First-principles data

Within r²SCAN, Cs<sub>2</sub>NaFe(CN)<sub>6</sub> (P2<sub>1</sub>/c, no. 14) is found to have a 46 component of the elastic stiffness tensor in Voigt notation of 0.7 GPa.
PtSi2 (C2/m) was studied in r²SCAN, where its 11 component of the elastic stiffness tensor in Voigt notation equals 283 GPa, its 12 component of the elastic stiffness tensor in Voigt notation equals 109 GPa, its 13 component of the elastic stiffness tensor in Voigt notation equals 95.7 GPa, its 22 component of the elastic stiffness tensor in Voigt notation equals 253 GPa, its 23 component of the elastic stiffness tensor in Voigt notation equals 134 GPa and its 33 component of the elastic stiffness tensor in Voigt notation equals 242 GPa.
BeGa2Te4 (I-4) was studied in HSE06, where its calculated smallest direct gap equals 1.89 eV, its calculated band gap including spin-orbit coupling equals 1.28 eV and its calculated SOC-corrected minimum direct gap equals 1.57 eV.
Within r²SCAN, YNi<sub>4</sub>Ga (Cmmm, no. 65) is found to have a 11 component of the elastic stiffness tensor in Voigt notation of 240 GPa, a 12 component of the elastic stiffness tensor in Voigt notation of 102 GPa, a 13 component of the elastic stiffness tensor in Voigt notation of 106 GPa, a 22 component of the elastic stiffness tensor in Voigt notation of 254 GPa, a 23 component of the elastic stiffness tensor in Voigt notation of 101 GPa and a 33 component of the elastic stiffness tensor in Voigt notation of 290 GPa.